First-principles data

Within r2SCAN on HSE06 geometries, the copper–nitrogen complex (CuZn–NO) in zinc monoxide (ZnO) (charge +3, spin 1/2, about Cs symmetry, nucleus: O with 4 Zn at 1.91 to 2.10 Å, 4.01 Å from the atom with the most spin) (remark: may be spin-contaminated) is found to have an e²qQ/h for ¹⁷O of -0.94 MHz and a ∫(ρ↑ − ρ↓) dV over the atom's Voronoi cell of -0.008 electrons.

An O atom (bonded to 1 Al at 1.72 Å and 2 Zn at 1.89 to 1.90 Å; bonded to the added Zn; 0.3 Å into the amorphous InGaZn4O7 from the interface) at Zn on Al's site (charge -1; 0.2 Å into the amorphous InGaZn4O7 from the interface) in a stack of amorphous Al2O3 film on amorphous InGaZn4O7 was studied in PBEsol ΔSCF on HSE06 geometries (remark: atoms' shifts narrowly missed their lab check; one small model of the interface), where its O 1s binding energy shift relative to the average inside the defect-free amorphous InGaZn4O7 equals -0.52 eV, its initial-state (IS) core-level shift ΔE_IS of O 1s, with the mean binding energy inside the defect-free amorphous InGaZn4O7 taken as zero equals -1.35 eV and its O 1s binding energy shift arising from final-state effects, relative to the average line inside the amorphous InGaZn4O7 in the absence of the defect equals 0.83 eV.

P_Si near the Si4O5N2/Si(001) interface (1.0 Å deep in Si, measured from interface 1) was studied in HISS (remark: one site in one model; shallow levels aren't counted), where its most stable charge state over the full Si bandgap equals 1 e.

Sb substituting for Ta in amorphous Ta75Si25 (avg. over sites) was studied in RPBE on r2SCAN geometries (remark: not checked against measurements; a learned potential made the glass; some hops end in hardly any well; only 2 sites gave a value; sites were chosen for an easy hop of the host's atom), where its migration energy for exchange with a neighbouring Ta vacancy equals 0.51 eV and its activation energy of the vacancy hop relative to that of Ta itself (difference in barriers minus vacancy binding) equals -0.25 eV.

missing O atom with Cl added, near the boundary of amorphous HfO2 on amorphous InGaZnO4 (distance from interface 1 into the amorphous HfO2: 5.7 Å) was studied in hybrid DFT (HSE06) (remark: one site in one model; a metastable level; the passivant doesn't stay bonded at the defect; the defect moves or rebonds away from this site; includes a wider rearrangement of the stack; its depth differs with its charge; this method missed its lab check), where its +3/+2 CTL referenced to the VBM of amorphous InGaZnO4 equals 1.98 eV.

H2* + F* → HF* + H* on Al/Rh-terminated RhAl(110) with a F precoverage of 9.9 per nm² (cell cross-section 1.01 nm^2) was studied in harmonic transition-state theory on r2SCAN+rVV10//rev-vdW-DF2 (remark: the same calculation in rev-vdW-DF2 missed its lab check on clean surfaces' barriers; the surface itself rearranges; it may split as it lands; the layer rearranges into a lower form than its reference; the layer has a lower arrangement that the search missed; the barrier may be too high, as the path starts above the reactants' lowest state; the search may have missed a lower arrangement of the layer; may include a further rebuilding of the surface; only an estimate, as no saddle converged), where its common logarithm of the rate constant of the forward reaction in s⁻¹ per site, at 200 °C and unit coverages equals -3.1, its common logarithm of the rate constant of the forward reaction in s⁻¹ per site, at 300 °C and unit coverages equals -0.3 and its common logarithm of the rate constant of the forward reaction in s⁻¹ per site, at 400 °C and unit coverages equals 1.6.

Within RPBE on r2SCAN+rVV10 geometries, a shorted capacitor of wurtzite AlN (0001) between Pt(111) electrodes (8 cation planes thick, fcc Pt strained to fit the film, abrupt single-domain model, with 1 N added for each outermost cation at its top interface) (remark: not checked against measurements; an electrode reconstructed) is found to have a polarisation-induced change in mean electron barrier Δφ_n (both interfaces, up state minus down state) of -0.88 eV and an energy per unit area for upward polarization relative to downward of 0.45 J m-2.

An O atom (bonded to 2 Si at 1.60 to 1.61 Å with an angle of 145°; 7.5 Å from the defect's centre; 4.9 Å into the amorphous SiO2 from the other interface) at interstitial H (charge +1; 1.3 Å into the amorphous SiO2 from the interface) in a stack of monoclinic HfO2(001)/amorphous SiO2 stack was studied in HSE06 ΔSCF (remark: atoms' shifts narrowly missed their lab check; one small model of the interface), where its ΔBE (O 1s, same atom, with defect minus without) equals 0.16 eV.

gaseous GaHI2 (name: hydridodiiodogallium) was studied in binary-encounter-Bethe (BEB) theory on G0W0 levels//ωB97X-D3(BJ) (remark: not checked against measurements), where its total ionisation cross section σ_ion for 70 eV electrons equals 14.1 Å², its total ionisation cross section σ_ion for 100 eV electrons equals 13.0 Å², its total ionisation cross section σ_ion for 200 eV electrons equals 9.73 Å², its total ionisation cross section σ_ion for 500 eV electrons equals 5.60 Å² and its total ionisation cross section σ_ion for 1000 eV electrons equals 3.41 Å².

The tungsten–vacancy complex (WHf–VO) in ordered Hf0.5Zr0.5O2 [Pc] (polar orthorhombic phase, Hf and Zr in alternate (001) planes, charge +1, spin 1/2, on the O site with 2 Hf and 2 Zr at a mean 2.19 Å, about C1 symmetry, nucleus: Hf with 7 O at 2.04 to 2.24 Å, 3.5 Å from the atom with the most spin) was studied in DD-PBE0 on HSE06 geometries (remark: hardly checked against measurements for such a metal; the isotropic part lacks core polarization), where its isotropic hyperfine coupling constant of ¹⁷⁷Hf equals 16.3 MHz and its axial part (A∥ − A_iso)/2 of the ¹⁷⁷Hf hyperfine tensor equals 0.75 MHz.

Within r2SCAN ΔSCF, an N atom (bonded to 1 N at 1.40 Å and 4 Ti at 1.99 to 2.15 Å; 2.4 Å from the defect's centre; 0.4 Å into the electrode from the electrode's outer plane) at interstitial F (2.3 Å into the electrode from the electrode's outer plane) in a stack of (010)-oriented monoclinic HfO2 between two (001)-oriented TiN electrodes (remark: atoms' shifts narrowly missed their lab check; one small model of the interface; the stack has a lower, rebuilt form; includes a wider rearrangement of the stack; atoms move off their sites) is found to have a ΔBE (N 1s, same atom, with defect minus without) of 1.02 eV.

Within binary-encounter-Bethe (BEB) theory on G0W0 levels//ωB97X-D3(BJ), gaseous PbBr (name: lead monobromide) (remark: not checked against measurements; too low, as an outer core shell is left out) is found to have a total ionisation cross section σ_ion for 50 eV electrons of 9.91 Å², a total ionisation cross section σ_ion for 70 eV electrons of 9.50 Å², a total ionisation cross section σ_ion for 100 eV electrons of 8.51 Å², a total ionisation cross section σ_ion for 200 eV electrons of 6.02 Å², a total ionisation cross section σ_ion for 500 eV electrons of 3.24 Å² and a total ionisation cross section σ_ion for 1000 eV electrons of 1.89 Å².

Co(CH3N(CH2)CH2CH2N(CH3)CH3) adsorbed on Al/Co-terminated CoAl(110) precovered with 2.2 I per nm² (cell cross-section 0.91 nm^2) was studied in r2SCAN+rVV10//rev-vdW-DF2 (remark: the same calculation in rev-vdW-DF2 missed its lab check on clean surfaces; the energy of spin polarization is rev-vdW-DF2's; the slab's lower magnetic state isn't used), where its ΔE_ads relative to the clean surface (positive = weaker adsorption) equals -0.06 eV.

A Si dangling bond (backed by three C) with added SH (charge 0; 0.8 Å into the amorphous SiO2 from the interface at the Si face (0001) of 4H-SiC; nearest its centre are S at 0.8 Å, H at 1.3 Å and Si at 1.7 Å) in a stack of SiO2 on the polar faces of 4H-SiC was studied in PBEsol on HSE06 geometries (remark: atoms' shifts narrowly missed their lab check; one small model of the interface), where its initial-state Si 2p XPS shift produced by the defect at a single atomic site 3.5 Å from its center equals -0.20 eV, its initial-state O 1s XPS shift produced by the defect at a single atomic site 3.6 Å from its center equals 0.03 eV, its initial-state O 1s XPS shift produced by the defect at a single atomic site 3.8 Å from its center equals -0.32 eV, its initial-state Si 2p XPS shift produced by the defect at a single atomic site 3.8 Å from its center equals 0.03 eV, its initial-state Si 2p XPS shift produced by the defect at a single atomic site 4.3 Å from its center equals -0.06 eV and its initial-state Si 2p XPS shift produced by the defect at a single atomic site 4.5 Å from its center equals 0.23 eV.

A C atom (in C4H12NSi; bonded to 3 H and N; 2.5 Å above the adsorbate-free surface's top heavy atom) of reacted SiMe2(NMe2)2 (split into C4H12NSi (on Ga and O) and C2H6N (on Ga)) on pristine β-Ga2O3(010) (areal coverage of 0.73 per square nanometer) was studied in HSE06 ΔSCF on r2SCAN+rVV10 geometries (remark: not checked against measurements; the surface is metastable, as it has a lower form; other products may be lower), where its change in C 1s binding energy from that of C bonded to one N and 3 H in bis(dimethylamino)dimethylsilane vapour equals 1.08 eV.

vanadium(IV) carbide (VC) [Fm-3m] (stretched along [111], otherwise unconstrained) was studied in DFT (PBEsol), where its true stress in tension at 1% strain equals 4.87 GPa, its true stress in tension at 2.5% strain equals 12.1 GPa, its true stress in tension at 5% strain equals 23.7 GPa and its true stress in tension at 7.5% strain equals 34.4 GPa.

An O atom (bonded to 3 Al at 1.80 to 1.88 Å; 2.5 Å from the defect's centre; 1.9 Å into the amorphous Al2O3 from the interface) at an O vacancy (charge 0; 1.0 Å into the amorphous Al2O3 from the interface) in a stack of a-Al2O3 on (-201)-oriented β-Ga2O3 was studied in PBEsol ΔSCF on HSE06 geometries (remark: atoms' shifts narrowly missed their lab check; one small model of the interface; the glass has partly ordered), where its ΔBE (O 1s, same atom, with defect minus without) equals 0.07 eV, its initial-state component of the O 1s CLS vs. the same atom in the defect-free cell equals 0.33 eV and its contribution of final-state screening to the oxygen 1s XPS shift compared with the same atom without the defect equals -0.26 eV.

Within DFT-LDA, 2D PbGeTe2 (SnS prototype), top Ge+Te, bottom Pb+Te (initialized with a polar distortion and relaxed) (remark: not checked against measurements) is found to have a calculated band gap of 0.94 eV.

Within LAK on r2SCAN geometries, an O atom (bonded to 2 Ga; to 3 Ga without the defect; 2.19 Å from the defect) at interstitial H (charge -1; as a hydroxyl; nearest metals Ga at 2.4 Å, Ga at 2.6 Å, Ga at 2.9 Å, Zn at 3.0 Å and Ga at 3.1 Å) in amorphous gallium-zinc oxide (2:1 Ga:Zn) (remark: such values missed their lab check; a learned potential made the glass; metals trap two of the electrons) is found to have a ¹⁷O QCC (C_Q) of -4.75 MHz.

Within hybrid DFT (HSE06), substitutional strontium on the hafnium site (SrHf) in hafnium(IV) oxide (HfO2) [Pca21] (total magnetic moment 0 μB for q = 0 and 1 μB for q = -1) (remark: a lower electronic state was found; one charge is never the lowest (negative U); such barriers missed their lab check, and real ones can be far lower) is found to have a classical thermal barrier for hole capture from the 1D configuration-coordinate model, starting charge state -1 of 0.28 eV.

Within r2SCAN + defect scattering theory, the carbon–vacancy complex (C_i–V_Ti) in titanium trialuminide (Al3Ti) [I4/mmm] (TiAl3 prototype, Pearson symbol tI8) (remark: not checked against measurements; probably only metastable against splitting into two defects) is found to have a Δρ_0,avg/c in the dilute limit of 35.0 μΩ cm per at.%, an a-axis residual resistivity per atomic percent in the dilute limit of 32.1 μΩ cm per at.% and a specific residual resistivity along the c axis (dilute limit) of 40.7 μΩ cm per at.%.

the gas-phase abstraction Al(CH3)3 + CF3 → Al(CH2)(CH3)2 + CHF3 was studied in transition-state theory with Eckart tunneling on r2SCAN-D4//ωB97X-D3(BJ), where its log10(k_∞/cm³ molecule⁻¹ s⁻¹) at 100 °C equals -16.0, its log10(k_∞/cm³ molecule⁻¹ s⁻¹) at 200 °C equals -15.7, its log10(k_∞/cm³ molecule⁻¹ s⁻¹) at 300 °C equals -15.4 and its log10(k_∞/cm³ molecule⁻¹ s⁻¹) at 400 °C equals -15.2.

Within LAK + Landauer transport, the (305)/[010] STGB in C11b WSi2 (remark: the same calculation in r2SCAN missed its lab check on pure metals' clean boundaries; a lower structure may exist; sensitive to the cell, as the crystal has few channels) is found to have a specific resistance of 13.1 fΩ m², an electron reflection coefficient R (mean) of 65.7 % and a ballistic Landauer conductance per unit area of 0.05016 ×10¹⁵ S/m².

Within optB88-vdW//rev-vdW-DF2, the dissociation of adsorbed SiHI2 into adsorbed SiI2 and H on the Cl-covered, Si-terminated Mo3Si(110) surface (4.4 Cl nm⁻²) (cell cross-section 1.35 nm^2) (remark: the same calculation in rev-vdW-DF2 missed its lab check on clean surfaces' barriers) is found to have a reverse barrier referenced to the products adsorbed separately of 0.25 eV.